Simulation summary

SrZnGa2S5 (P2_12_12_1) / r²SCAN / volume per atom: 22.5 A^3/atom
Al6Ta2WO9 (P321) / HSE06 / calculated electronic band gap: 0.00 eV
CdIn4I6 (P4/mnc) / HSEsol / calculated direct band gap: 1.87 eV / theoretical density: 5.75 g cm⁻³ / formation energy ΔEcp relative to the most competing phases: 3 meV per atom
Ca2CuZnGeAs (P-6m2) / r²SCAN / net magnetization: 0.00 μB/atom
Ti13Mn5Cu6O4 (C2/m) / r²SCAN / shear modulus of elasticity: 91 GPa / Young modulus: 226 GPa
Ca4Ru3SbO14 (R-3m) / r²SCAN / calculated electronic band gap: 0.17 eV
NaFeO3 (Cmcm) / r²SCAN / shear modulus of elasticity: 76 GPa / Young modulus: 189 GPa
Li2AgAsS4 (I-4) / r²SCAN / enthalpy of formation: -0.68 eV/atom